YMgGaS4 (Imma); r2SCAN shifted to the HSE06 gap; computed onset above band gap 0.20 eV; onset of direct absorption at 10 per μm 3.60 eV; direct absorption at 589 nm 1.0 per μm; efficiency of an ideal solar cell 0.5 μm thick by direct absorption 20.7 %
LiPuCl6 (P-31m); r2SCAN+rVV10 shifted to the HSE06 gap; computed onset above band gap 0.21 eV; onset of direct absorption at 10 per μm 2.96 eV; direct absorption at 589 nm 0.00 per μm; efficiency of an ideal solar cell 0.5 μm thick by direct absorption 15.9 %
NaAgUSe3 (No. 63); r2SCAN+rVV10 shifted to the HSE06 gap; computed onset above band gap 0.18 eV; onset of direct absorption at 10 per μm 2.43 eV; direct absorption at 589 nm 0.00 per μm; efficiency of an ideal solar cell 0.5 μm thick by direct absorption 13.5 %
CrSiO3 (No. 15); r2SCAN+U shifted to the HSE06 gap; computed onset above band gap 0.24 eV; onset of direct absorption at 10 per μm 6.81 eV; direct absorption at 589 nm 0.00 per μm; efficiency of an ideal solar cell 0.5 μm thick by direct absorption 3.4 %
In2CrF8 (No. 12); r2SCAN+U shifted to the HSE06 gap; computed onset above band gap 0.79 eV; onset of direct absorption at 10 per μm 7.52 eV; direct absorption at 589 nm 0.26 per μm; efficiency of an ideal solar cell 0.5 μm thick by direct absorption 10.3 %
Cs2Ag2ThSe4 (No. 12); r2SCAN+rVV10 shifted to the HSE06 gap; computed onset above band gap 0.54 eV; onset of direct absorption at 10 per μm 3.37 eV; direct absorption at 589 nm 0.023 per μm; efficiency of an ideal solar cell 0.5 μm thick by direct absorption 9.7 %
AgPtAuF6 (P-31c); r2SCAN shifted to the HSE06 gap; computed onset above band gap 0.39 eV; onset of direct absorption at 10 per μm 3.17 eV; direct absorption at 589 nm 0.00 per μm; efficiency of an ideal solar cell 0.5 μm thick by direct absorption 3.6 %
Am3NbO6 (No. 14); r2SCAN shifted to the HSE06 gap; computed onset above band gap 0.02 eV; onset of direct absorption at 10 per μm 1.07 eV; direct absorption at 589 nm 26 per μm; efficiency of an ideal solar cell 0.5 μm thick by direct absorption 31.1 %
C14H16O2Pd (C2221); r2SCAN+rVV10 shifted to the HSE06 gap; computed onset above band gap 0.02 eV; onset of direct absorption at 10 per μm 3.01 eV; direct absorption at 589 nm 0.00 per μm; efficiency of an ideal solar cell 0.5 μm thick by direct absorption 4.4 %
K2LiGaBi2 (No. 72); r2SCAN+rVV10 shifted to the HSE06 gap; computed onset above band gap 0.54 eV; onset of direct absorption at 10 per μm 1.53 eV; direct absorption at 589 nm 38 per μm; efficiency of an ideal solar cell 0.5 μm thick by direct absorption 13.2 %
Li2Cu2ThSe4 (C2/m); r2SCAN shifted to the HSE06 gap; computed onset above band gap 0.81 eV; onset of direct absorption at 10 per μm 2.92 eV; direct absorption at 589 nm 0.61 per μm; efficiency of an ideal solar cell 0.5 μm thick by direct absorption 13.7 %
EuBr2·6H2O (No. 150); r2SCAN+rVV10 shifted to the HSE06 gap; computed onset above band gap 1.91 eV; onset of direct absorption at 10 per μm 7.83 eV; direct absorption at 589 nm 0.00 per μm; efficiency of an ideal solar cell 0.5 μm thick by direct absorption 5.3 %
Fe2Ti3V(PO4)6 (No. 1); r2SCAN+U shifted to the HSE06 gap; computed onset above band gap 0.00 eV; onset of direct absorption at 10 per μm 1.60 eV; direct absorption at 589 nm 0.00 per μm; efficiency of an ideal solar cell 0.5 μm thick by direct absorption 16.3 %
Sr3CuSb2O9 (No. 12); r2SCAN shifted to the HSE06 gap; computed onset above band gap 0.19 eV; onset of direct absorption at 10 per μm 3.48 eV; direct absorption at 589 nm 0.00 per μm; efficiency of an ideal solar cell 0.5 μm thick by direct absorption 12.8 %
Cd3BeS4 (No. 121); r2SCAN shifted to the HSE06 gap; computed onset above band gap 0.04 eV; onset of direct absorption at 10 per μm 3.87 eV; direct absorption at 589 nm 0.00 per μm; efficiency of an ideal solar cell 0.5 μm thick by direct absorption 7.9 %
Rb2BiPuSe4 (No. 10); r2SCAN+rVV10 shifted to the HSE06 gap; computed onset above band gap 0.50 eV; onset of direct absorption at 10 per μm 3.58 eV; direct absorption at 589 nm 0.0071 per μm; efficiency of an ideal solar cell 0.5 μm thick by direct absorption 10.3 %
AsTe2 (No. 4); r2SCAN+rVV10 shifted to the HSE06 gap; computed onset above band gap 0.11 eV; onset of direct absorption at 10 per μm 1.53 eV; direct absorption at 589 nm 37 per μm; efficiency of an ideal solar cell 0.5 μm thick by direct absorption 10.4 %
Ra2PdO3 (No. 71); r2SCAN shifted to the HSE06 gap; computed onset above band gap 1.46 eV; onset of direct absorption at 10 per μm 3.31 eV; direct absorption at 589 nm 0.0062 per μm; efficiency of an ideal solar cell 0.5 μm thick by direct absorption 3.2 %
Pr2MgIrO6 (No. 14); r2SCAN shifted to the HSE06 gap (remark: 4f levels left out); computed onset above band gap 0.02 eV; onset of direct absorption at 10 per μm 1.58 eV; direct absorption at 589 nm 16 per μm; efficiency of an ideal solar cell 0.5 μm thick by direct absorption 23.3 %
Li3YSc2Te6 (No. 12); r2SCAN+rVV10 shifted to the HSE06 gap; computed onset above band gap 0.80 eV; onset of direct absorption at 10 per μm 2.29 eV; direct absorption at 589 nm 0.11 per μm; efficiency of an ideal solar cell 0.5 μm thick by direct absorption 11.0 %
CoMnO4 (No. 26); r2SCAN+U+rVV10 shifted to the HSE06 gap; computed onset above band gap 0.32 eV; onset of direct absorption at 10 per μm 3.08 eV; direct absorption at 589 nm 0.00 per μm; efficiency of an ideal solar cell 0.5 μm thick by direct absorption 7.5 %
RbPbVS4 (No. 11); r2SCAN+rVV10 shifted to the HSE06 gap; computed onset above band gap 0.15 eV; onset of direct absorption at 10 per μm 2.67 eV; direct absorption at 589 nm 0.00 per μm; efficiency of an ideal solar cell 0.5 μm thick by direct absorption 10.6 %
SrIn2NpBr8 (No. 10); r2SCAN+rVV10 shifted to the HSE06 gap; computed onset above band gap 0.03 eV; onset of direct absorption at 10 per μm 1.49 eV; direct absorption at 589 nm 0.83 per μm; efficiency of an ideal solar cell 0.5 μm thick by direct absorption 28.0 %
SrCa3U2N6 (No. 12); r2SCAN shifted to the HSE06 gap; computed onset above band gap 0.14 eV; onset of direct absorption at 10 per μm 3.93 eV; direct absorption at 589 nm 0.00 per μm; efficiency of an ideal solar cell 0.5 μm thick by direct absorption 14.2 %